Computed values

DFT (r2SCAN) predicts that tetragonal Ni₃₁Si [I4/mmm] has a largest local moment of 0.82 μB, a saturation magnetic polarisation Js of 0.74 T, a magnitude of the spin polarization at the Fermi level of 75 % and a FM stabilisation energy against the most favourable competing order of 29 meV per magnetic atom.
hybrid DFT (HSE06) gives rhombohedral Mg₈CrIr₇F₄₈ [R3̄] (remark: the magnetic order is undecided) a largest local moment of 1.63 μB, a saturation magnetic polarisation Js of 0.07 T and a FM stabilisation energy against the most favourable competing order of 0.0 meV per magnetic atom.
DFT (r2SCAN) predicts that Tb2MnIr3 [P63/mmc] (remark: 4f moments left out) has a largest local moment of 3.49 μB, a saturation magnetic polarisation Js of 0.00 T, a magnitude of the spin polarization at the Fermi level of 0.00 % and a FM stabilisation energy against the most favourable competing order of -86 meV per magnetic atom.
r2SCAN+U gives SrMn2F6 [Pnma] a largest local moment of 4.21 μB, a saturation magnetic polarisation Js of 0.00 T and a FM stabilisation energy against the most favourable competing order of -14 meV per magnetic atom.
DFT (r2SCAN) gives rhombohedral ScU₄N₅ [R3̄m] a largest local moment of 1.60 μB, a saturation magnetic polarisation Js of 0.00 T, a magnitude of the spin polarization at the Fermi level of 0.00 % and a FM stabilisation energy against the most favourable competing order of -44 meV per magnetic atom.
DFT (r2SCAN) gives tetragonal MnCo₅Ga₂ [P4/mmm] a largest local moment of 3.26 μB, a saturation magnetic polarisation Js of 1.29 T, a magnitude of the spin polarization at the Fermi level of 6 % and a FM stabilisation energy against the most favourable competing order of 102 meV per magnetic atom.
DFT (r2SCAN) predicts that Gd2HgO4 [C2/m] (remark: the magnetic order is undecided) has a largest local moment of 6.85 μB, a saturation magnetic polarisation Js of 0.00 T and a FM stabilisation energy against the most favourable competing order of -3 meV per magnetic atom.
DFT (r2SCAN) gives monoclinic Zr₂Fe₂Ge₂C [C2/m] a largest local moment of 2.25 μB, a saturation magnetic polarisation Js of 0.00 T, a magnitude of the spin polarization at the Fermi level of 0.00 % and a FM stabilisation energy against the most favourable competing order of -32 meV per magnetic atom.
hybrid DFT (HSE06) predicts that hexagonal GdInO₃ (remark: the magnetic order is undecided) has a largest local moment of 6.89 μB, a saturation magnetic polarisation Js of 0.38 T and a FM stabilisation energy against the most favourable competing order of -2 meV per magnetic atom.
DFT (r2SCAN) predicts that orthorhombic CaLaCr₂O₆ [Pmn2₁] has a largest local moment of 1.97 μB, a saturation magnetic polarisation Js of 0.00 T and a FM stabilisation energy against the most favourable competing order of -35 meV per magnetic atom.
r2SCAN+U predicts that rhombohedral Sr₅Cr₅O₁₄ [R3̄m] has a largest local moment of 2.30 μB, a saturation magnetic polarisation Js of 0.00 T, a magnitude of the spin polarization at the Fermi level of 99 % and a FM stabilisation energy against the most favourable competing order of -68 meV per magnetic atom.
DFT (r2SCAN) gives orthorhombic CeCu₂Si [Cmcm] a largest local moment of 0.85 μB, a saturation magnetic polarisation Js of 0.00 T, a magnitude of the spin polarization at the Fermi level of 0.00 % and a FM stabilisation energy against the most favourable competing order of -6 meV per magnetic atom.
DFT (r2SCAN) gives trigonal Ba₆NiCu [P3̄1c] a largest local moment of 0.17 μB, a saturation magnetic polarisation Js of 0.01 T and a magnitude of the spin polarization at the Fermi level of 1 %.
r2SCAN+U gives MgV3O8 [P21/c] (remark: the magnetic order is undecided) a largest local moment of 0.70 μB, a saturation magnetic polarisation Js of 0.08 T and a FM stabilisation energy against the most favourable competing order of 0.0 meV per magnetic atom.
r2SCAN+U gives triclinic CoIn₇V₈O₂₈ [P1] (remark: the magnetic order is undecided) a largest local moment of 2.55 μB, a saturation magnetic polarisation Js of 0.00 T and a FM stabilisation energy against the most favourable competing order of -7 meV per magnetic atom.
DFT (r2SCAN) gives orthorhombic FeCo₅ [Cmmm] a largest local moment of 2.99 μB, a saturation magnetic polarisation Js of 2.17 T, a magnitude of the spin polarization at the Fermi level of 65 % and a FM stabilisation energy against the most favourable competing order of 100 meV per magnetic atom.
HSEsol predicts that Li7FeTa8O24 [P1] (remark: the magnetic order is undecided) has a largest local moment of 3.08 μB and a saturation magnetic polarisation Js of 0.00 T.
r2SCAN0 gives triclinic Y₁₆PdAl₁₅O₄₈ [P1̄] (remark: the magnetic order is undecided) a largest local moment of 0.60 μB and a saturation magnetic polarisation Js of 0.01 T.
r2SCAN+U+rVV10 gives Rb3Mo2Cl9 [P63/mmc] a largest local moment of 2.03 μB, a saturation magnetic polarisation Js of 0.00 T and a FM stabilisation energy against the most favourable competing order of -60 meV per magnetic atom.
DFT (r2SCAN) gives tetragonal Gd₅Pt₂Sb [I4/mcm] a largest local moment of 7.27 μB, a saturation magnetic polarisation Js of 2.12 T, a magnitude of the spin polarization at the Fermi level of 31 % and a FM stabilisation energy against the most favourable competing order of 8 meV per magnetic atom.
DFT (r2SCAN) gives ThCr2Si2-type LaCo₂Si₂ [I4/mmm] a largest local moment of 0.78 μB, a saturation magnetic polarisation Js of 0.00 T, a magnitude of the spin polarization at the Fermi level of 0.00 % and a FM stabilisation energy against the most favourable competing order of -12 meV per magnetic atom.
r2SCAN+U predicts that monoclinic CrV₂O₅ [Cc] has a largest local moment of 2.43 μB, a saturation magnetic polarisation Js of 0.86 T and a FM stabilisation energy against the most favourable competing order of 5 meV per magnetic atom.
DFT (r2SCAN) gives cubic Ce₃Ni₆Si₂ [Im3̄m] a largest local moment of 0.48 μB, a saturation magnetic polarisation Js of 0.21 T, a magnitude of the spin polarization at the Fermi level of 91 % and a FM stabilisation energy against the most favourable competing order of 19 meV per magnetic atom.
DFT (r2SCAN) predicts that Fe3Co5 [Cmmm] has a largest local moment of 3.05 μB, a saturation magnetic polarisation Js of 2.36 T, a magnitude of the spin polarization at the Fermi level of 58 % and a FM stabilisation energy against the most favourable competing order of 137 meV per magnetic atom.
r2SCANh predicts that NiAu8Sc7S16 [C2/m] has a largest local moment of 1.10 μB and a saturation magnetic polarisation Js of 0.02 T.
DFT (r2SCAN) gives monoclinic MnCoSi₂ [P2₁] a largest local moment of 1.79 μB, a saturation magnetic polarisation Js of 0.54 T, a magnitude of the spin polarization at the Fermi level of 68 % and a FM stabilisation energy against the most favourable competing order of 17 meV per magnetic atom.
DFT (r2SCAN) predicts that tetragonal FeCo₃Al₂ [P4/mmm] has a largest local moment of 3.03 μB, a saturation magnetic polarisation Js of 0.89 T, a magnitude of the spin polarization at the Fermi level of 39 % and a FM stabilisation energy against the most favourable competing order of 21 meV per magnetic atom.
hybrid DFT (HSE06) predicts that orthorhombic MgV₂O₅ [Cmcm] has a largest local moment of 0.69 μB, a saturation magnetic polarisation Js of 0.00 T and a FM stabilisation energy against the most favourable competing order of -7 meV per magnetic atom.
r2SCAN+U gives CaMnTeO6 [P312] a largest local moment of 2.61 μB, a saturation magnetic polarisation Js of 0.00 T and a FM stabilisation energy against the most favourable competing order of -1 meV per magnetic atom.
B3LYP predicts that rhombohedral TiZn₈In₇P₈S₈ [R3m] has a largest local moment of 0.76 μB and a saturation magnetic polarisation Js of 0.00 T.
r2SCAN0 gives triclinic Pd₈Pt₇TaF₄₈ [P1̄] (remark: the magnetic order is undecided) a largest local moment of 1.51 μB, a saturation magnetic polarisation Js of 0.20 T and a FM stabilisation energy against the most favourable competing order of 2 meV per magnetic atom.
DFT (r2SCAN) predicts that orthorhombic Fe₅Co₆Ga [Immm] has a largest local moment of 3.09 μB, a saturation magnetic polarisation Js of 2.10 T, a magnitude of the spin polarization at the Fermi level of 56 % and a FM stabilisation energy against the most favourable competing order of 198 meV per magnetic atom.